DFT results

formula  space group  functional  result  observed
tetragonal BaCoRhGe₂  I-4m2  r²SCAN  shortest Co–Ge bond length 2.38 angstrom; shortest Rh–Ge bond length 2.38 angstrom; shortest Ba–Ge bond length 3.44 angstrom  -
triclinic C₁₈H₂₆CuN₄O₄  P-1  r2SCAN+rVV10  formation energy from the elements -0.23 eV/atom  -
tetragonal ordered LaPd₂As₁.₅P₀.₅  P-4m2  r²SCAN  interband imaginary permittivity ε″ at 3 eV 12; interband imaginary permittivity ε″ at 5 eV 7.9  -
KMnO4  Pnma  r²SCAN  formation energy from the elements -1.56 eV/atom  formation enthalpy -837.2 kJ/mol (298.15 K)
orthorhombic Sr₆GaAl₂  Immm  r²SCAN  volume per atom 38.4 Å³/atom  -
Ca2Ir3Si  R-3m  r²SCAN  formation energy from the elements -0.69 eV/atom  -
orthorhombic Y₃AsTe₂  Immm  r2SCAN+rVV10  D(EF) 0.41 per eV per atom  -
Cs3Tl(SeO3)2  P-3m1  HSE06  calculated direct gap Eg^dir 4.02 eV; calculated band gap with SOC 3.57 eV; calculated smallest direct gap including spin–orbit coupling (SOC) 3.57 eV  -